the splitting of surface-bound H2O into surface-bound OH and H on the Al/Ni-terminated (110) face of NiAl already carrying 10.7 adsorbed oxygen atoms per square nanometer (A = 0.94 nm²) was studied in optB88-vdW//rev-vdW-DF2 (remark: the same calculation in rev-vdW-DF2 missed its lab check on clean surfaces' barriers; the barrier may be too high, as the path starts above the reactants' lowest state; the surface itself rearranges), where its transition-state energy relative to that on the clean surface, both referenced to the gas phase equals -0.09 eV.
Co at the Σ7 (111) twist grain boundary in fcc Cu (substituting on the most open Cu site, one solute atom per 1.16 nm²) was studied in r2SCAN (remark: this method missed its lab check), where its segregation energy ΔE_seg from a bulk Cu substitutional site (negative if bound) equals 0.03 eV.
Within DD-PBE0 on HSE06 geometries, Si on N's site next to interstitial O in beta-Si3N4 [P63/m] (charge 0, spin 1/2, on the N site with 3 Si at a mean 1.74 Å, about C1 symmetry, nucleus: N with 3 Si at 1.72 to 1.75 Å, 3.33 Å from the atom with the most spin) (remark: this charge is never the stable one) is found to have an isotropic hyperfine parameter A_iso of ¹⁴N of 3.62 MHz, a dipolar hyperfine coupling T of ¹⁴N (A∥ = A_iso + 2T) of 1.19 MHz, an e²Qq/h (¹⁴N) of -2.30 MHz and a Voronoi spin population of the atom of 0.031 electrons.
Within r2SCAN, a Ga atom (bonded to 5 O; 3.88 Å from the defect) at an O vacancy (charge +2; the missing O was bonded to 3 Ga; nearest metals Ga at 2.2 Å, Ga at 2.4 Å, Ga at 2.7 Å, Ga at 3.4 Å and Ga at 3.5 Å) in amorphous-phase Ga2O3 (remark: such values missed their lab check; a learned potential made the glass) is found to have a ⁷¹Ga C_Q of 10.4 MHz and a quadrupolar asymmetry parameter ηQ of 0.68.
Within transition-state theory on rev-vdW-DF2//r2SCAN+rVV10, the reaction Hf(NMe2)4 → C8H23HfN4* + H* (by C-H scission; Hf(NMe2)4 = tetrakis(dimethylamido)hafnium) at a full inhibitor layer of methanethiol (bound by MeSH → CH3S* + ½ H2; 8.1 per nm²), less one molecule per cell, on clean tungsten (110) surface (1.48 nm² surface unit cell, gas-phase pressure of 10 Pa) (remark: not checked against measurements; an unconfirmed saddle; the reference layer relaxed to a lower form; with estimated vibrations) is found to have an activation energy of the reaction from the adsorbed state, from the local Arrhenius slope at 250 °C of 2.52 eV, a base-10 logarithm of the unimolecular rate constant from the adsorbed state in s⁻¹ at 250 °C of -15.8 and a log10 γ (γ = reaction probability per collision) at 250 °C of -29.5.
Within rev-vdW-DF2//r2SCAN+rVV10, the reaction I(g) → I(surface) on I adsorbed on clean Ir(111), coverage 11.8 nm⁻² (cell area 0.76 nm²) (remark: r2SCAN+rVV10 missed its lab check; a rebuilt layer, which a real surface needn't reach) is found to have a mean energy of reaction for building up this coverage from zero of -2.03 eV.
Within r2SCAN, polar orthorhombic (Pca21) ZrO2 (clamped to the polar phase's (111) plane at +3% biaxial strain, in its own lowest orientation) (remark: not checked against measurements) is found to have an energy relative to the polar orthorhombic Pca2_1 film of 0.0 meV per formula unit.
An H atom (neighbours Zn at 1.61 Å (which has 3 O), In at 1.82 Å (4 O); nearest O at 2.25 and 2.49 Å) at interstitial H (charge -1; as H on metal; nearest metals Zn at 1.6 Å, In at 1.8 Å, In at 3.0 Å, Ga at 3.2 Å and In at 3.2 Å) in amorphous In-Ga-Zn-O (In:Ga:Zn = 4:1:1) was studied in LAK on r2SCAN geometries (remark: such values missed their lab check, which had only other elements; a learned potential made the glass; usually not the lowest form at this charge), where its quadrupolar coupling C_Q(²H) equals 0.064 MHz and its quadrupolar asymmetry parameter ηQ equals 0.63.